Computed values

PbBr3 (C2/m)
functional: DSH+SOC
calculated min. direct gap: 3.300 eV

Ag3CuCl4 (I-42m)
functional: SOGGA11-X
calculated min. direct gap: 4.188 eV

K2PtC2 (P-3m1)
functional: PBEsol
calculated min. direct gap: 0.909 eV

CaMg2Bi2 (P-3m1), under 0.5 GPa
functional: HSE06
calculated min. direct gap: 1.128 eV

Fr2CdTe2 (Ibam)
functional: HSE06
calculated min. direct gap: 2.421 eV

CsRbK2Cd4As4 (C2/m), -1.2% uniaxial strain parallel to [001]
functional: LC-ωPBE
calculated min. direct gap: 5.272 eV

MgAl2O4 spinel, uniaxial [110] strain of +1.6%, laterally clamped
functional: HSE12s
calculated min. direct gap: 7.366 eV

ScInN2 (P-4m2), +0.75% uniaxial strain parallel to [001]
functional: HSE06
calculated min. direct gap: 2.901 eV

wurtzite GaN (P63mc), +2% biaxial strain in the (10-10) plane
functional: LDA (VWN)
calculated min. direct gap: 1.572 eV
experimental value: unstrained GaN (wurtzite, P63mc): band gap = 3.39 eV (298 K)

LiRbS (P42/mmc)
functional: GW (G₀W₀@HSE06)
calculated min. direct gap: 3.811 eV

ZnAlAsSe (R3m), -1.5% biaxial strain in the (0001) plane, other dimensions held
functional: B3LYP
calculated min. direct gap: 2.907 eV

Cu3TaS2Te2 (Cmm2), -3% uniaxial strain along [010]
functional: HISS+SOC
calculated min. direct gap: 2.489 eV

MgAl2Se4 (I-4)
functional: r²SCAN
calculated min. direct gap: 3.393 eV

Mg5S3SeTe (Imm2), shear strain of +4.5% between the [100] and [010] directions
functional: HSE06
calculated min. direct gap: 2.803 eV
elastic strain energy: 1.946 meV/atom
stress in shear: 0.548 GPa

2H-YCuO2 (P63/mmc)
functional: HSE06
calculated min. direct gap: 4.224 eV

NaAlAsH (P63mc), under 12 GPa
functional: PBE0
calculated min. direct gap: 4.372 eV